## ScInN2 (P4/mmm), +3% uniaxial strain along [001]
GGA-PBE results
remark: without LO-TO splitting
highest zone-center phonon frequency: 452 cm-1